Compound & Space group & Case & Theory & Remark & Result \\
\hline
the reaction NiH(tmeda)Cl* + H* → Ni(tmeda)Cl* + H2* on Al-terminated NiAl(100) & - & tmeda: tetramethylethylenediamine & harmonic transition-state theory on optB88-vdW//rev-vdW-DF2 & the same calculation in rev-vdW-DF2 missed its lab check on barriers; the saddle has no imaginary mode on a rigid slab & log10 of the forward rate constant in s⁻¹ (200 °C, per site at unit coverages) -4.3; log10 of the forward rate constant in s⁻¹ (300 °C, per site at unit coverages) -1.2; log10 of the forward rate constant in s⁻¹ (400 °C, per site at unit coverages) 1.0; log10 of the backward rate constant in s⁻¹ (300 °C, per site at unit coverages) 4.9 \\
orthorhombic germanium monoselenide & - & Cr interstitial & r2SCAN+rVV10 & - & Bader charge of the Cr atom (defect charge +3) 1.07 e; Bader charge of the Cr atom (defect charge -1) 0.89 e \\
Co atom dissolved interstitially in amorphous Hf₂Si₂O₅N₂ & - & defect charge -1, energetically preferred site of each cell, arithmetic mean over cells & DFT-r2SCAN & a learned potential made the glass & Bader charge of Co -0.06 e; net spin moment 1 μB \\
Th grain-boundary diffusion in fcc Ir along the Σ5 (310)[001] symmetric tilt boundary & - & - & DFT-PBEsol & the same calculation in r2SCAN missed its lab check & migration barrier of the pair of substitutional Th and a vacancy on Ir sites (along [001]) 3.47 eV; migration barrier of the pair of substitutional Th and a vacancy on Ir sites (along [1-30]) 3.36 eV; migration barrier of the Th interstitial or interstitialcy (along [001]) 3.48 eV; migration barrier of the Th interstitial or interstitialcy (along [1-30]) 3.72 eV \\
decomposition of Si₃H₈* to SiH₃SiHSiH₃* + H* over silicon-terminated TaSi₂(101̄2) with preadsorbed bromine (7.9 atoms/nm²) & - & lateral cell area: 1.53 nm² & rev-vdW-DF2 & this method missed its lab check on clean surfaces' barriers; the surface itself rearranges; an adsorbed state may be short-lived; the layer has a lower arrangement that the search missed; the layer rearranges into a higher form than its reference, and a lower one may exist; may include a further rebuilding of the surface; only an estimate, as no saddle converged & reverse activation barrier from the separately adsorbed products 1.26 eV \\
F-terminated α-Al₂O₃(0001) (10.2 F/nm²) & - & ligand transfer F* + Al(CH3)3 → CH3* + AlF(CH3)2, which hands CH3 to a top Al atom (originally bonded to 2 O and 2 F; already with 1 CH3 in place of as many F), A = 1.37 nm² per surface cell & RPBE//r2SCAN+rVV10 & not checked against measurements; the ligand ends on another atom; the starting surface has a lower form & reaction energy (from the separated reactants to the separated products) -0.34 eV \\
single Mn adatom on 3% biaxially tensile-strained Ti(0001) & - & - & DFT-PBEsol & functionals disagree on its spin & energy change on exchange with a surface atom -0.856 eV \\
β-Si₃N₄(101̄0), initially bare, with 2 N replaced by 3 O at 3.0 per nm² & - & recoil ejection of Si from the surface, Si launched straight out along the surface normal, 1×Si-N + 3×Si-O bonds, 1.04 Å under the highest atom, A = 1.32 nm², T = 0 K & DFT-r2SCAN & not checked against measurements & frozen-atom removal energy (to take neutral Si far away with every atom frozen) 18.37 eV \\
reaction Ti(CH3NCH2)(N(CH3)2)2(Cp)* → Ti(N(CH3)2)2(Cp)* + CH3NCH2* on Si-terminated TiSi(210) (axes b < c < a) & - & - & RPBE//rev-vdW-DF2 & this method puts whole depositions too far uphill & reaction energy (each species adsorbed separately) -1.13 eV \\
tetragonal (P4mm) PbTiO₃(001) sandwiched between short-circuited Al(001) electrodes & - & TiO₂-terminated bottom, PbO-terminated top, 16 cation monolayers, fcc Al electrodes strained to match the film, abrupt single-domain supercell, polarization pointing toward the top electrode & LDA on r2SCAN+rVV10 geometries & not checked against measurements; carriers spilled into the film in r2SCAN+rVV10, so barriers and fields reflect a pinned band edge, not the interface & out-of-plane electric field in the film (negative if it opposes the polarization) 1.1 MV/cm \\
thermal ALD of W on W(110) from W(C6H6)2, then O2, then H2 & - & doses: 10 Pa for 2 s then 100 Pa for 10 s then 100 Pa for 10 s, with 5 s purges & a mean-field microkinetic model on optB88-vdW//rev-vdW-DF2 (worse than guessing on published processes) & this model missed its lab check; the model has no sink for the precursor's carbon, so any that stays limits growth; saturation is unsure, as dense layers rebuild the surface; self-limited growth & net W growth per cycle (400 °C) 1.9 atoms/nm² \\
amorphous Al₂O₃ on cubic bixbyite In₂O₃(001) & - & O atom (bonded to 4 Al at 1.86 to 1.95 Å; 5.0 Å from the defect's centre; 5.2 Å into the amorphous Al2O3 from the interface) at an O vacancy (charge +2; 1.9 Å into the amorphous Al2O3 from the interface) in a stack & DFT-HSE06 & one small model of the interface; includes a wider rearrangement of the stack & intrinsic-atomic-orbital (IAO) charge of O (ground state) -0.87 e \\
indium gallium oxide (amorphous, 2 In per 1 Ga) & - & Ga atom (bonded to 4 O; to 5 O without the defect; 2.26 Å from the defect) at interstitial H (charge -1; as a hydroxyl; nearest metals Ga at 2.3 Å, In at 2.4 Å, In at 2.5 Å, In at 2.7 Å and In at 2.8 Å) & LAK on r2SCAN geometries & such values missed their lab check; a learned potential made the glass; it may ionize in a larger cell; metals trap two of the electrons, and in HSE06 such forms are almost never as stable as charge +1 & quadrupole coupling C_Q of ⁷¹Ga 9.6 MHz \\
wurtzite AlN & P63mc & S on N's site next to Zr on Al's site, charge +1, spin 1/2, about Cs symmetry, nucleus: S with 3 Al at 2.20 Å and 1 Zr at 2.44 Å, part of the defect, 2.44 Å from the atom with the most spin & r2SCAN on HSE06 geometries & the isotropic part lacks core polarization & isotropic ³³S hyperfine coupling a -10.1 MHz; axial ³³S hyperfine coupling b (A∥ = a + 2b) -0.82 MHz \\
hafnium orthosilicate & I4₁/amd, tetragonal & F–N defect pair (F_{O}–N_{O}), charge -1, spin 1/2, about Cs symmetry, nucleus: Si with 4 O at 1.64 to 1.68 Å and 1 Si at 2.64 Å, 2.64 Å from the atom with the most spin & DD-PBE0 on HSE06 geometries & this charge is never the stable one; the isotropic part lacks core polarization & isotropic ²⁹Si hyperfine coupling a -37.6 MHz; axial ²⁹Si hyperfine coupling b (A∥ = a + 2b) -11.8 MHz \\
hydroxylated anatase TiO₂(001), OH_t density = 4.7 nm⁻² (t = terminal) & - & reaction O-H* + Ti(OMe)4 → O-Ti(OMe)3* + MeOH (first ligand exchange), lateral cell area of 1.28 nm² & ωB97M-V//r2SCAN+rVV10 & r2SCAN+rVV10 missed its lab check on barriers; a higher saddle may lie on the way & activation barrier (largest rise from a minimum to a saddle) 1.00 eV; transition-state energy (relative to the separated reactants) -1.38 eV; reverse barrier (largest rise from a minimum to a saddle) 0.15 eV; overall barrier (largest rise from any state to a later one, desorption included) 1.16 eV \\